Formula & Symmetry & System & Functional & Result \\
\hline
CeN & Fm-3m & (110) surface, ending in CeN over CeN & r2SCAN & displacement of surface cerium atoms away from the middle of the slab -0.01 Å; displacement of surface nitrogen atoms away from the middle of the slab -0.41 Å \\
(011)-oriented Hf2N2S surface & Immm, orthorhombic & top layer N, then Hf & r2SCAN & displacement of surface nitrogen atoms away from the middle of the slab -0.07 Å \\
(110)-oriented L21 Fe2NbAl surface & - & top layer Fe2NbAl, then Fe2NbAl & r2SCAN & displacement of surface iron atoms away from the middle of the slab -0.14 Å; displacement of surface niobium atoms away from the middle of the slab 0.01 Å; displacement of surface aluminum atoms away from the middle of the slab 0.08 Å \\
(001)-oriented NdFeSi surface & P4/nmm, tetragonal & top layer Nd, then Si & r2SCAN & displacement of surface neodymium atoms away from the middle of the slab -0.08 Å \\
(001)-oriented FeNi surface & C2/m, monoclinic & top layer Fe, then Ni & r2SCAN & displacement of surface iron atoms away from the middle of the slab -0.10 Å \\
(001)-oriented Lu6Ge4O17 surface & P2/c, monoclinic & top layer Lu, then O and O & r2SCAN & displacement of surface lutetium atoms away from the middle of the slab -0.39 Å \\
(111)-oriented fluorite-type cobalt fluoride surface & - & top layer F, then Co & r²SCAN+U & displacement of surface fluorine atoms away from the middle of the slab 0.03 Å \\
(010)-oriented Ba2LaAg5S6 surface & C2/m, monoclinic & top layer Ba2LaAg5S6, then Ba2LaAg5S6 & r2SCAN & displacement of surface barium atoms away from the middle of the slab -0.17 Å; displacement of surface lanthanum atoms away from the middle of the slab -0.24 Å \\